Calculated properties

- ScTi3N5 in Cm: r2SCAN+rVV10 heat of formation -1.8 eV/atom
- Rb3VO4 in I-42m: DFT-r2SCAN heat of formation -2.3 eV/atom
- zircon-type ZrSiO4: DFT-r2SCAN heat of formation -3.4 eV/atom [experiment: formation enthalpy -2033.4 kJ/mol (zircon)]
- K2Na4Ir2O7 in #12: DFT-r2SCAN heat of formation -1.3 eV/atom